When interstitial Zn in MoN [Pnma] is calculated with r2SCAN (remark: not checked against measurements; the perfect host can distort, which makes this less sure), the solution energy of Zn relative to bulk Zn is 7.79 eV. We ran RPBE on rescaled r²SCAN geometries on N bound to the Al vacancy in Al3Ni2 [P-3m1] (vacancy-trapped N, energetically preferred among inequivalent Al sites, 4 Al nearest neighbours, plus one Ni atom transferred from its own site to an Al site, vacancy creation counted, N source NH3 with H2 evolved, extracted Al to the pure element) (remark: not checked against measurements) and found that its E_sol (no ZPE) is 3.80 eV and its solution energy with zero-point vibrational energy (ZPVE) evaluated at the r2SCAN level is 3.39 eV. We ran PBEsol on r²SCAN geometries on an extra Y atom in porous organosilicate glass (SiCOH) with two methyl groups to three Si (charge +2, Fermi level at mid-gap, mean over cells' lowest sites) (remark: not checked against measurements; the glass is a bond-switching model) and found that its solution energy relative to bulk Y is 1.11 eV and its dissolution energy with respect to a free Y atom is -3.50 eV. When a Bi-for-O substitution (BiO) in IrO2 (iridium dioxide) [P42/mnm] is calculated with RPBE on r²SCAN geometries (remark: not checked against measurements), the solution energy of Bi relative to bulk Bi and O2 is 7.99 eV.